First-principles data

compound & space group & case & method & remark & result & experimental value \\
\hline
Pd$_{2}$ZnIn & P4/mmm, #123 & neutral missing indium atom, 32-atom cell & HSE06 & - & density of states within about 0.4 eV of the Fermi level 0.326 states/eV per atom & - \\
Na$_{5}$CuO$_{2}$Te & P4/mmm, #123 & - & HSE06 & - & computed widest gap near the Fermi level 2.725 eV; computed gap between filled and empty levels 2.725 eV & - \\
Zr4Cu3AuAlGa3 & R3m & - & PBEsol & - & formation energy -0.43 eV per atom & - \\
Rb$_{2}$KNb$_{3}$O$_{9}$ & P3m1, #156 & - & PBEsol & - & transverse speed of sound in a polycrystal 2.621 km/s; elastic Debye temperature 371.2 K & - \\
ordered LaP$_{0.2}$Sb$_{0.8}$ (110) surface & I4/mmm, #139 & 12.7 Å film & PBEsol & - & density of states within about 0.2 eV of the Fermi level 0.126 states/eV per atom & - \\
MgHg$_{3}$Se$_{2}$Te$_{2}$ & Cmm2, #35 & sulfur substituting for selenium, 1 in 8 & SCAN+rVV10 & doubtful: it includes the strain energy of another functional's geometry & substitution energy -0.10 eV & - \\
V8Ru & I4/mmm & (110) surface, 12.6 Å film & MACE-MPA-0 (machine-learned potential) & - & surface energy 2.64 J/m² & - \\
Ni$_{3}$GaTe$_{2}$ & P6$_{3}$/mmc, #194 & two-dimensional structure, 1 layer & r2SCAN+D3(BJ) & - & density of states within about 0.2 eV of the Fermi level 0.573 states/eV per atom & - \\
NbW2 & P-3m1 & (10-10) surface, 15.6 Å film & r2SCAN+SOC & - & work function 4.23 eV & - \\
Ga4AsSb3 & Cm & Al substituting for Ga (site 2 of 6), 6.25% Al & evGW0@r2SCAN & - & computed widest gap near the Fermi level 0.726 eV; computed gap between filled and empty levels 0.726 eV & undoped GaAs0.25Sb0.75 (alloy, F-43m): band gap 0.68 eV (polycrystal, 300 K, optical) \\
Hf$_{2}$Zr$_{3}$Rh$_{3}$ (100) surface & Immm, #71 & 6.8 Å film & r²SCAN & - & work function 3.69 eV & - \\
2H-ScCuO2 & P63/mmc & Mn substituting for Sc, 1 in 8 & r²SCAN & doubtful: two programs disagree under PBEsol & substitution energy 4.78 eV & - \\
CrNiP & P$\bar{6}$2m, #189 & sulfur substituting for phosphorus (9-fold site), 1 in 9 & HSE06 & - & density of states within about 0.4 eV of the Fermi level 0.125 states/eV per atom; spin polarisation near the Fermi level 70.48 %; net spin moment of the cell 28.21 μB; largest spin moment on one atom 3.358 μB & - \\
Ca$_{2}$PtPd (110) surface & Fm$\bar{3}$m, #225 & 7.3 Å film & HSEsol & - & computed band gap 0.00 eV & - \\
Cu3AsS4 & P-43m & Co substituting for Cu, 1 in 12 & PBEsol & - & lattice constant a 5.227 Å; mean distance from the doped site to its 4 nearest neighbours 2.140 Å; change in volume per atom 0.024 % & - \\
6R-tantalum disulphide & - & lutetium substituting for tantalum (site 1 of 2), 1 in 8 & r2SCAN+SOC & doubtful: it includes the strain energy of another functional's geometry & substitution energy -1.60 eV & - \\
Ge$_{2}$BiInTe$_{5}$ & P3m1, #156 & - & rVV10 & - & density of states within about 0.4 eV of the Fermi level 0.335 states/eV per atom & - \\
TiVFeCo & F-43m & - & SevenNet-0 (machine-learned potential) & without LO-TO splitting & highest zone-center phonon frequency 207 cm⁻¹ & - \\
In$_{5}$Al$_{3}$P$_{7}$Sb & Pm, #6 & - & HSE06 & - & computed widest gap near the Fermi level 1.448 eV; computed gap between filled and empty levels 1.448 eV & - \\
La$_{2}$CoSi$_{2}$ & C2/m, #12 & - & PBEsol & - & formation energy -0.64 eV per atom & - \\
HfCuZn & P-6m2 & (11-20) surface, 12.8 Å film & TASK & - & density of states within about 0.2 eV of the Fermi level 0.740 states/eV per atom & - \\
BaAg$_{2}$Al & - & (11$\bar{2}$0) surface slab, about 11 Å thick (on the ordered crystal's own axes) & BLYP & - & density of states within about 0.2 eV of the Fermi level 0.738 states/eV per atom & - \\
epsilon-Fe2N-type tungsten hemicarbide & - & molybdenum substituting for tungsten, 1 in 18 & PET-OMat-S (machine-learned potential) & - & substitution energy -0.27 eV & - \\
Sr$_{2}$CdO$_{3}$ (10$\bar{1}$0) surface & P$\bar{3}$m1, #164 & 6.1 Å film & PBEsol & doubtful: the cells may differ in a second way, such as a distortion that only some of them made, so their differences needn't come from the stated change & electron affinity 2.85 eV & - \\
ScVFe$_{4}$ & F$\bar{4}$3m, #216 & tungsten substituting for scandium, 1 in 4 & PBEsol & doubtful & density of states within about 0.4 eV of the Fermi level 1.279 states/eV per atom; spin polarisation near the Fermi level -10.88 %; net spin moment of the cell 14.47 μB; largest spin moment on one atom 1.498 μB & - \\
SnSeTe (110) surface & Pnma, #62 & 7.8 Å film & HSEsol & - & density of states within about 0.2 eV of the Fermi level 0.320 states/eV per atom & - \\
MgYSc & P4/nmm, #129 & - & TM & doubtful: it includes the strain energy of another functional's geometry & formation energy -0.01 eV per atom & - \\
VIr3 & Pm-3m & Ru substituting for Ir, 1 in 24 & PBEsol & - & density of states within about 0.4 eV of the Fermi level 0.658 states/eV per atom & - \\
BaYCu2Ge2 & P-3m1 & neutral Ge vacancy, 24-atom cell & optB88-vdW & - & density of states within about 0.4 eV of the Fermi level 0.426 states/eV per atom & - \\
Nb$_{2}$Mo$_{8}$CuPtAl$_{4}$ & Cm, #8 & - & LDA & - & density of states within about 0.4 eV of the Fermi level 0.602 states/eV per atom & - \\
PdTl$_{2}$Br$_{2}$Cl$_{4}$ (100) surface & I4/mmm, #139 & 6.9 Å film & PBEsol & - & ionization potential 6.87 eV & - \\
Hf$_{2}$Ni$_{2}$AlSb & I$\bar{4}$2d, #122 & - & HSE06 & - & volume 17.8 Å³ per atom & - \\